First-principles data

With RPBE, we obtain for the (115) surface of ScPd15Cu4 (P4/mmm) a hydrogen adsorption energy calculated with the RPBE functional of -0.54 eV. Calculations on the (113) LaCu₅Si₃ surface (Cmcm, no. 63) with RPBE yield a hydrogen adsorption energy calculated with the RPBE functional of -0.387 eV. Calculations on the (202̄1) LaCo₃Ga₂ surface (P6/mmm, no. 191) with RPBE yield a hydrogen adsorption energy calculated with the RPBE functional of -0.60 eV, a sulfur adsorption energy calculated with the RPBE functional of -2.475 eV and a RPBE adsorption energy difference E_ads(H) − E_ads(S) of 1.88 eV. Calculations on the (010) Fe₂Co₃Si surface (Cmmm, no. 65) with RPBE yield a hydrogen adsorption energy calculated with the RPBE functional of -0.43 eV, a nitrogen adsorption energy calculated with the RPBE functional of -0.34 eV and a RPBE adsorption energy difference E_ads(H) − E_ads(N) of -0.10 eV. Calculations on the (101̄0) TmZr₅ surface (P6̄2m, no. 189) with RPBE yield a hydrogen adsorption energy calculated with the RPBE functional of -0.75 eV, an OH adsorption energy (RPBE) of -1.742 eV and a RPBE adsorption energy difference ΔE_H − ΔE_OH of 0.99 eV.